A W atom (bonded to 6 F, and to O of the surface) of intact adsorbed WF6 on β-Si3N4(0001) with 6.0 OH and 6.0 NH per nm² (coverage 0.67 per nm²) was studied in r2SCAN+rVV10 (remark: the surface is metastable, as it has a lower form; a bond of the surface opens), where its shortest W–F bond length equals 1.84 Å, its longest W–F bond length equals 2.03 Å, its adsorbate–surface W–O bond length equals 1.96 Å and its height above the topmost non-hydrogen atom of the adsorbate-free surface equals 1.8 Å.